Cd1 Hg1 Se1 Te1 (P3m1) was studied in SevenNet-0 (machine-learned potential), where its VRH shear modulus G equals 8.25 GPa, its Young's modulus (Voigt–Reuss–Hill average) equals 23.03 GPa, its c11 equals 47.07 GPa, its c12 equals 33.50 GPa, its c13 equals 29.10 GPa and its c33 equals 55.13 GPa.

Cd1 Hg1 Te2 (P3m1) (+1% uniaxial strain along [11-20]) was studied in Stillinger-Weber (force field), where its lowest zone-center optical phonon frequency (negative if imaginary) equals 45.17 cm⁻¹.

Within DFT (PBEsol), Li2LuInO4 (I-4m2) (remark: without LO-TO splitting) is found to have a highest-frequency Γ mode without LO–TO splitting of 522 cm⁻¹.

cubic cadmium difluoride (on the lattice of CaF2) was studied in HSE06@PBE, where its calculated energy gap equals 5.05 eV. In the lab, unstrained CdF2 (Fm-3m) shows a band gap of 8.0 eV (approximate value).

Co1 F6 Na1 Ni1 (P4₂nm) was studied in PBE+U, where its enthalpy of formation equals -2.44 eV atom⁻¹.

Within SCAN, tetragonal Nb₅Ge₃ (+2% biaxial strain in the (001) plane) is found to have a density of states within about 0.4 eV of the Fermi energy of 0.419 states/eV per atom.

Within PET-OMat-S (machine-learned potential), Cu5 Mo2 Ti3 (P3m1) is found to have an atomic volume of 14.3 A^3/atom.

Within MACE-MPA-0 (machine-learned potential), Ru2 Ti1 W1 (P4/mmm) is found to have an atomic volume of 14.5 A^3/atom.

Within RPBE, C14 Laves phase Be₂Cr (-2.4% biaxial strain in the (10-10) plane, other dimensions held) (remark: doubtful) is found to have a density of states within about 0.4 eV of the Fermi energy of 0.362 states/eV per atom.

TiVMnFe (P4mm) (at 2.5 GPa) was studied in LAK (remark: doubtful: the average over energy may be far from the value at the Fermi level itself, and can even change the other way), where its density of states within about 0.2 eV of the Fermi energy equals 0.200 states/eV per atom.

Within DFT (PBE), Ge5 Si3 (P3m1) (at 2 GPa) is found to have a relative change in volume ΔV/V0 of -2.603 %.

Ag1 As1 Ca1 (P6₃/mmc) was studied in r2SCAN meta-GGA (remark: without LO-TO splitting), where its highest-frequency Γ mode without LO–TO splitting equals 236 cm⁻¹.